First-principles data

When orthorhombic Fe4Ni (Fmmm, #69) (-1% biaxial strain in the (001) plane) is calculated with WC, the net magnetization is 1.95 μB per atom. When unstrained Fe0.8Ni0.2 (alloy) is measured, the saturation moment per atom is 2.22 μB. We ran TASK on tetragonal Fe2Ge3 (P-4c2, #116) (on the lattice of Ru2Ge3) and found that its net magnetization is 0.93 μB per atom. We ran PBEsol on tetragonal SmPd2Zn2 (I4/mmm, #139) and found that its net magnetization is 1.20 μB per atom. When tetragonal FeCo2Pt3Ni2 (P4mm, #99) is calculated with RPBE, the net magnetization is 1.12 μB per atom. We ran PBE on trigonal MnAs2O6 (P-31m, #162) (-0.8% uniaxial strain along [11-20]) and found that its net magnetization is 0.56 μB per atom. When rhombohedral Rb4Mg3MnF12 (R-3m, #166) is calculated with PBE+U, the net magnetization is 0.25 μB per atom. When Heusler TaCo2Sn is calculated with r2SCAN, the net magnetization is 0.76 μB per atom. When trigonal CrZnSe2 (P3m1, #156) is calculated with PBEsol, the net magnetization is 1.00 μB per atom.